Calculated properties

Y3Te2S2 in No. 12 was studied in DFT (PBEsol), where its lowest optical phonon at the zone centre (negative if imaginary) equals 64.84 cm⁻¹.
AgPd6Fe2 in No. 12 was studied in PET-OMat-S (machine-learned potential), where its lowest optical phonon at the zone centre (negative if imaginary) equals 77.20 cm⁻¹.
Co2Hf3Ge4 in C2/m was studied in DFT (r2SCAN), where its lowest optical phonon at the zone centre (negative if imaginary) equals 53.05 cm⁻¹.
Within DFT-LDA, Pt3MgO8 in No. 166 is found to have a lowest optical phonon at the zone centre (negative if imaginary) of 131.2 cm⁻¹.
CuFe2Zr3 in No. 123 was studied in PET-OMat-S (machine-learned potential), where its lowest optical phonon at the zone centre (negative if imaginary) equals 58.82 cm⁻¹.
BiSc6O12 in No. 148 was studied in MACE-MPA-0 (machine-learned potential), where its lowest optical phonon at the zone centre (negative if imaginary) equals 124.3 cm⁻¹.
Within PET-OMAD-S (machine-learned potential), RuCu5 in C2/m is found to have a lowest optical phonon at the zone centre (negative if imaginary) of 101.5 cm⁻¹.
CdSrRaSb2 in No. 36 was studied in DFT (PBEsol), where its lowest optical phonon at the zone centre (negative if imaginary) equals 42.38 cm⁻¹.
HgSnS2 in No. 164 was studied in DFT (PBEsol), where its lowest optical phonon at the zone centre (negative if imaginary) equals 13.88 cm⁻¹.
AlAgY in No. 189 was studied in DFT (PBEsol), where its lowest optical phonon at the zone centre (negative if imaginary) equals 93.09 cm⁻¹.
SnInSr2 in No. 11 was studied in MACE-MPA-0 (machine-learned potential), where its lowest optical phonon at the zone centre (negative if imaginary) equals 44.71 cm⁻¹.
Within SevenNet-0 (machine-learned potential), La3Te2S in No. 164 is found to have a lowest optical phonon at the zone centre (negative if imaginary) of 55.68 cm⁻¹.
Ni3Co4Ru in No. 25 was studied in DFT (PBEsol), where its lowest optical phonon at the zone centre (negative if imaginary) equals 83.95 cm⁻¹.
WMoSSe3 in P21/m was studied in MACE-MPA-0+D3(BJ) (machine-learned potential), where its lowest optical phonon at the zone centre (negative if imaginary) equals 22.61 cm⁻¹.
Within DFT (PBEsol), NaKC2 in No. 62 is found to have a lowest optical phonon at the zone centre (negative if imaginary) of 78.47 cm⁻¹.
ScNiAlN in P4/nmm was studied in PET-OMat-S (machine-learned potential), where its lowest optical phonon at the zone centre (negative if imaginary) equals 134.8 cm⁻¹.